Simulation summary

We ran hybrid DFT (HSE06) on the (110) facet of tetragonal MoCu5 (P4/mmm) (3.6 Å thick film) and found that its DOS within ~0.2 eV of EF is 0.414 states/eV per atom.

When 1T-TaS2 (P-3m1) is calculated with DFT (r2SCAN), the DOS within ~0.2 eV of EF is 0.509 states/eV per atom and the average band velocity magnitude at EF is 5.262 10⁵ m/s.

We ran hybrid DFT (HSE06) on tetragonal Cu2NiAsS4 (I-42m) and found that its DOS within ~0.2 eV of EF is 0.392 states/eV per atom.

When the (100) surface of CeNi2As2 (P4/nmm) (8.3 Å film) is calculated with optPBE-vdW, the DOS within ~0.2 eV of EF is 1.807 states/eV per atom.